Computed values

TM gives FeSb<sub>2</sub>O<sub>6</sub> (space group P4<sub>2</sub>/mnm, #136) a net magnetization of 0.5 μB/atom.
HSE06 predicts that rhombohedral Y2CoWO6 (space group R-3, no. 148) (with the lattice vectors of Y2CoCrO6) has a net magnetization of 0.3 μB/atom.
r2SCAN predicts that WRu<sub>2</sub>Co (space group R-3m, #166) (using the WMo<sub>2</sub>Co cell parameters) has a net magnetization of 0.8 μB/atom.
HSE06 predicts that orthorhombic GaZnPdIr2FeTi2 (space group I2_12_12_1) (+1.2% uniaxial deformation along [100]) has a net magnetization of 0.2 μB/atom.
PBEsol+SOC predicts that FeGaI<sub>6</sub> (space group Cm, #8) has a net magnetization of 0.6 μB/atom.
HSE06 gives Mn2CrGeS6 (space group R3) (+4.5% uniaxial strain along [0001], other dimensions held) a net magnetization of 1.0 μB/atom.
WC predicts that ErOF (space group Cmme, #67) has a net magnetization of 0.0 μB/atom.
HSE06 predicts that Nb<sub>3</sub>Co<sub>2</sub>Mo<sub>2</sub> (space group R-3m, #166) has a net magnetization of 0.6 μB/atom.